Q: What does r²SCAN with a full core hole give for an O atom (of a hydroxyl; neighbours Zn at 1.95 Å (which has 4 O), In at 2.11 Å (6 O), In at 2.41 Å (6 O); H at 0.979 Å; 0.98 Å from the defect) at interstitial H (charge +1; as a hydroxyl; nearest metals Zn at 2.3 Å, Zn at 2.5 Å, In at 2.5 Å, In at 2.6 Å and In at 2.8 Å) in amorphous InGaZnO₄ (a-InGaZnO₄) (remark: such values missed their lab check; a learned potential made the glass)?
A: The shift of the onset of the O K-edge absorption (relative to the same atom without the defect) is 1.94 eV and the shift of the centroid of the O K-edge absorption (relative to the same atom without the defect) is 0.95 eV.